First-principles data

| Formula | Space group | Case | Method | Remark | Result | measured |
|---|---|---|---|---|---|---|
| phi-AgIn$_2$ | - | - | r2SCAN | - | formation enthalpy -0.05 eV per atom | - |
| tetragonal CaCd$_3$Ge$_4$P$_8$ | P$\bar{4}$ | - | a learned potential, quasi-harmonic to first order, on a structure that the potential relaxed and DFT didn't | - | α$_c$ (300 K, MLIP) -11.2 ×10⁻⁶ K⁻¹ | - |
| orthorhombic CuZn(CN)$_3$ | Ima2 | - | r2SCAN, of the electrons alone, at long wavelengths | - | real part of the refractive index 1.492; optical anisotropy Δn 0.163 | - |
| HfSi | Cmcm | - | r2SCAN | - | formation enthalpy -0.85 eV per atom | HfSi (Pnma): formation enthalpy = -142 kJ/mol (298 K) |
| NaYMgSb2 | P3m1 | - | r2SCAN+rVV10 | - | min. optical phonon freq. (Γ point) 86 cm⁻¹; highest zone-centre vibrational frequency including the LO shift 235 cm⁻¹; mean infrared-active phonon frequency 130 cm⁻¹ | - |
| cubic Cs$_2$ZrI$_6$ | - | - | r2SCAN+rVV10 | - | mass density 4.76 g/cm3; energy above the lowest-energy combination of other phases -83 meV per atom; atomization energy per atom 3.28 eV per atom | - |
| triclinic Ag$_4$TeSe$_3$S$_4$ | P1 | - | r2SCAN | - | atomization energy per atom 2.80 eV per atom | - |
| cubic MgPd$_2$Sn | Fm$\bar{3}$m | - | r2SCAN | - | smallest principal plasma frequency ħω_p 7.56 eV; total solar absorptance of a smooth, flat surface 29 %; quasi-static Q$_{LSPR}$ (−ε$_1$/ε$_2$) at 633 nm 2.30; reflectance (633 nm) 74 %; visible light transmission (VLT) at 10 nm film thickness 74 %; 633 nm reflectivity contrast between light polarizations 0 points | - |
| rhombohedral BiAuS$_2$ | R$\bar{3}$m | - | r2SCAN+D4 | - | V/N 28.1 Å³/atom | - |
| rhombohedral RbLaO$_2$ | R$\bar{3}$m | - | r2SCAN | - | calculated direct gap E$_g$^dir 3.87 eV | - |
| monoclinic CsAs$_2$F$_7$ | C2 | - | r2SCAN | - | V/N 19.8 Å³/atom | - |
| LaAuAl4Si2 | R-3m | - | PBEsol | - | resistivity of a square wire of width 8 nm at 300 K 31.5 uOhm cm | - |
| monoclinic CsHfF$_5$ | Cm | - | r2SCAN | without LO-TO splitting | top zone-centre optical mode 583 cm⁻¹ | - |
| monoclinic Li$_6$BeO$_4$ | C2/c | - | r2SCAN | - | formation enthalpy -2.12 eV per atom | - |
| monoclinic NiAsP$_7$ | C2/m | temperature: 300 | r2SCAN+rVV10 | - | four-phonon scattering rate of heat-carrying phonons normalized to their total rate at 300 K (Boltzmann equation, r2SCAN functional) 6 %; phonon mean-free-path at a normalised accumulated thermal conductivity of 0.5 at 300 K (Peierls–Boltzmann equation, r²SCAN) 139.5 nm | - |
| monoclinic LiPb$_2$InSe$_4$ | P2/m | - | r2SCAN+rVV10 | - | formation enthalpy -0.77 eV per atom | - |
| tetragonal MoZnAl$_2$ | I4/mmm | - | r2SCAN with the coupling to phonons | - | r2SCAN Sommerfeld coefficient 4.12 mJ/(mol K²) | - |
| hexagonal Dy$_2$CuP$_2$ | P6$_3$/mmc | - | PBEsol, at 300 K with vibrations | - | mean atomic volume at T = 300 K from the PBEsol functional with lattice vibrations 18.86 Å³/atom | - |
| triclinic Li$_2$Si$_6$O$_{13}$ | P$\bar{1}$ | - | a fit to the RPA's screening (on r2SCAN's bands) | - | range-separation parameter μ 1.33 Å⁻¹ | - |
| orthorhombic SrLuCuTe$_3$ | Cmcm | - | r2SCAN, of the electrons alone, at long wavelengths | - | real part of the refractive index 2.849; optical anisotropy Δn 0.187 | - |
| monoclinic SrB$_6$O$_{10}$ | Cc | - | r2SCAN+rVV10 | - | V/N 13.2 Å³/atom | - |
| trigonal KCl$_3$ | P$\bar{3}$c1 | - | r2SCAN+rVV10 | - | pressure coefficient of the mean refractive index 55.51 10⁻³ per GPa; stress-optical constant C$_{max}$ 32.6 per TPa; largest longitudinal-mode acousto-optic figure of merit 66.28 10⁻¹⁵ s³/kg; highest value of the Brillouin figure n⁷p²/(ρv) 764.3 10⁻⁹ m² s/kg | - |
| hexagonal Nb$_3$N$_4$ | P$\bar{6}$m2 | - | anisotropic Eliashberg theory in PBEsol | - | superconducting transition temperature from anisotropic Eliashberg theory 8.3 K | - |
| orthorhombic Cu$_2$ZnGa | Pnma | - | a learned potential, quasi-harmonic to first order, on a structure that the potential relaxed and DFT didn't | - | mean linear thermal expansivity at 300 K calculated with a machine-learned force field (MLFF) 19.6 ×10⁻⁶ K⁻¹; average Grüneisen parameter at 300 K from a machine-learning potential 2.19; constant-volume temperature derivative of pressure at 300 K from a machine-learned force field 6.65 MPa/K; MLIP-predicted coefficient of thermal expansion α$_a$ at 300 K 20.5 ×10⁻⁶ K⁻¹; b-axis CTE at 300 K (ML potential) 16.6 ×10⁻⁶ K⁻¹ | - |